| Crystal | Space group | Case | Theory | Remark | Result |
|---|---|---|---|---|---|
| orthorhombic NaAs | P212121, orthorhombic | - | r2SCAN with independent particles and HSE06's gap, where absorption reaches 1 per μm | by direct transitions alone, 0.09 eV above the indirect gap | photon energy at which absorption reaches 1 per μm 1.23 eV |
| cubic ordered Hg0.25Cd0.75Se | P-43m, cubic | - | an independent-particle absorption spectrum (r2SCAN, shifted to HSE06's gap) | - | photon energy at which absorption reaches 1 per μm 1.09 eV; long-wave birefringence by independent particles 0.000; spread of the onset of absorption between polarisations 0.00 eV; long-wave refractive index by independent particles 2.66; electronic permittivity by independent particles 7.09; limiting solar efficiency of a film 50 nm thick 13.8 % |
| rhombohedral AlVO3 | R-3, rhombohedral | - | r2SCAN+U with independent particles and r2SCAN+U's gap, where absorption reaches 1 per μm | by direct transitions alone, 0.11 eV above the indirect gap | photon energy at which absorption reaches 1 per μm 1.49 eV |
| inverse spinel NiFe2O4 | Imma, orthorhombic | - | r2SCAN+U with independent particles and r2SCAN+U's gap, where absorption reaches 1 per μm | by direct transitions alone, 0.71 eV above the indirect gap | photon energy at which absorption reaches 1 per μm 2.41 eV |
| half-Heusler ZrPdSn | - | - | r2SCAN+rVV10 with independent particles and HSE06's gap, where absorption reaches 1 per μm | by direct transitions alone, 0.79 eV above the indirect gap | photon energy at which absorption reaches 1 per μm 1.46 eV |
| monoclinic ScV2O6 | Cm, monoclinic | - | r2SCAN+U with independent particles and r2SCAN+U's gap, where absorption reaches 1 per μm | by direct transitions alone, 0.05 eV above the indirect gap | photon energy at which absorption reaches 1 per μm 0.70 eV |
| lutetium aluminum garnet (Lu3Al5O12) | - | gap: G0W0, wavelength: 193, thickness: 500 | r2SCAN with independent particles and G0W0's gap, where absorption reaches 1 per μm | 0.56 eV above the gap | photon energy at which absorption reaches 1 per μm 8.28 eV |
| cubic ordered Mg0.75Zn0.25Te | P-43m, cubic | - | r2SCAN+rVV10 with independent particles and G0W0's gap, where absorption reaches 1 per μm | - | photon energy at which absorption reaches 1 per μm 3.51 eV |
| BaGa2Sb2O7 | R32 | gap: HSE06, wavelength: 589, thickness: 500 | r2SCAN with independent particles and HSE06's gap, where absorption reaches 1 per μm | by direct transitions alone, 0.26 eV above the indirect gap | photon energy at which absorption reaches 1 per μm 4.68 eV |
| ilmenite-type MgSnO3 | R-3, rhombohedral | gap: HSE06, wavelength: 589, thickness: 500 | r2SCAN with independent particles and HSE06's gap, where absorption reaches 1 per μm | by direct transitions alone, 0.22 eV above the indirect gap | photon energy at which absorption reaches 1 per μm 4.74 eV |
| Magnéli phase V9O17 | - | - | r2SCAN+U with independent particles and r2SCAN+U's gap, where absorption reaches 1 per μm | by direct transitions alone, 0.29 eV above the indirect gap | photon energy at which absorption reaches 1 per μm 0.34 eV |
| CuGaSiSe4 | I-4 | - | r2SCAN with independent particles and HSE06's gap, where absorption reaches 1 per μm | - | photon energy at which absorption reaches 1 per μm 2.67 eV |
| monoclinic LaMnN3 | C2/m, monoclinic | - | r2SCAN with independent particles and HSE06's gap, where absorption reaches 1 per μm | by direct transitions alone, 0.42 eV above the indirect gap | photon energy at which absorption reaches 1 per μm 2.36 eV |
| triclinic BaGa2GeS6 | P1, triclinic | - | r2SCAN with independent particles and HSE06's gap, where absorption reaches 1 per μm | by direct transitions alone, 0.09 eV above the indirect gap | photon energy at which absorption reaches 1 per μm 3.99 eV |
| monoclinic Mn6O11(OH) | Cc, monoclinic | - | an independent-particle absorption spectrum (r2SCAN, shifted to HSE06's gap) | by direct transitions alone, 0.30 eV above the indirect gap | photon energy at which absorption reaches 1 per μm 1.64 eV |
| ScGaN2 | Pna21 | - | r2SCAN with independent particles and HSE06's gap, where absorption reaches 1 per μm | - | photon energy at which absorption reaches 1 per μm 4.69 eV |
| CaFe2O4-type SrY2O4 | - | gap: HSE06, wavelength: 589, thickness: 500 | r2SCAN with independent particles and HSE06's gap, where absorption reaches 1 per μm | 0.65 eV above the gap | photon energy at which absorption reaches 1 per μm 5.99 eV |
| orthorhombic Cs2NaNbSe4 | Fddd, orthorhombic | - | r2SCAN+rVV10 with independent particles and HSE06's gap, where absorption reaches 1 per μm | - | photon energy at which absorption reaches 1 per μm 3.02 eV |
| monoclinic Ca2TaMoO6 | P21/c, monoclinic | - | r2SCAN with independent particles and HSE06's gap, where absorption reaches 1 per μm | by direct transitions alone, 0.61 eV above the indirect gap | photon energy at which absorption reaches 1 per μm 2.78 eV |
| o-HfO2 | Pca21, orthorhombic | gap: G0W0, wavelength: 532, thickness: 500 | r2SCAN with independent particles and G0W0's gap, where absorption reaches 1 per μm | by direct transitions alone, 0.35 eV above the indirect gap | photon energy at which absorption reaches 1 per μm 6.87 eV |
| tetragonal Cu2MgSnTe4 | I-42m, tetragonal | - | r2SCAN+rVV10 with independent particles and HSE06's gap, where absorption reaches 1 per μm | - | photon energy at which absorption reaches 1 per μm 0.96 eV |
| 2H-ZnS | - | gap: G0W0, wavelength: 589, thickness: 500 | r2SCAN with independent particles and G0W0's gap, where absorption reaches 1 per μm | - | photon energy at which absorption reaches 1 per μm 3.88 eV |
| hexagonal YTa7O19 | P-6c2, hexagonal | - | r2SCAN with independent particles and HSE06's gap, where absorption reaches 1 per μm | - | photon energy at which absorption reaches 1 per μm 4.95 eV |
| rhombohedral MgSn(BO3)2 | R-3, rhombohedral | - | r2SCAN with independent particles and HSE06's gap, where absorption reaches 1 per μm | by direct transitions alone, 0.12 eV above the indirect gap | photon energy at which absorption reaches 1 per μm 6.02 eV |
| alpha-CsSb | - | - | r2SCAN with independent particles and HSE06's gap, where absorption reaches 1 per μm | - | photon energy at which absorption reaches 1 per μm 1.15 eV |
| spinel Ni2GeO4 | - | gap: own, wavelength: 413, thickness: 200 | r2SCAN+U with independent particles and r2SCAN+U's gap, where absorption reaches 1 per μm | 0.94 eV above the gap | photon energy at which absorption reaches 1 per μm 3.76 eV |
| orthorhombic Bi2O3 | Pccn, orthorhombic | - | r2SCAN with independent particles and HSE06's gap, where absorption reaches 1 per μm | 0.57 eV above the gap | photon energy at which absorption reaches 1 per μm 3.76 eV |
| triclinic SrCaYBiO6 | P-1, triclinic | - | r2SCAN with independent particles and HSE06's gap, where absorption reaches 1 per μm | by direct transitions alone, 0.35 eV above the indirect gap | photon energy at which absorption reaches 1 per μm 4.17 eV |
| chalcopyrite MgSiAs2 | - | - | r2SCAN with independent particles and HSE06's gap, where absorption reaches 1 per μm | 0.84 eV above the gap | photon energy at which absorption reaches 1 per μm 2.60 eV |
| orthorhombic SrCaCd2O4 | Cmmm, orthorhombic | - | r2SCAN with independent particles and HSE06's gap, where absorption reaches 1 per μm | 0.65 eV above the gap | photon energy at which absorption reaches 1 per μm 2.18 eV |
| tetragonal ordered Mg0.2Zn0.8Te | I-4, tetragonal | gap: own, wavelength: 1550, thickness: 500 | r2SCAN with independent particles and HSEsol's gap, where absorption reaches 1 per μm | - | photon energy at which absorption reaches 1 per μm 2.45 eV |
| distorted trirutile CrTa2O6 | - | gap: HSE06, wavelength: 193, thickness: 500 | r2SCAN+U with independent particles and HSE06's gap, where absorption reaches 1 per μm | by direct transitions alone, 0.20 eV above the indirect gap | photon energy at which absorption reaches 1 per μm 1.59 eV |